Crystal & Symmetry & Method & Formation energy [eV/atom] \\
\hline
Li$_2$In & Cmcm, No. 63 & DFT-LDA & -0.37 \\
B19 TiPd & Pmma, No. 51 & GGA-PBEsol & -0.57 \\
SrCaAsBr & R3m, No. 160 & PET-MAD-S 1.6+D3(BJ) (machine-learned potential) & -1.93 \\
TiPtNiAl & F$\bar{4}$3m, No. 216 & SCAN & -1.02 \\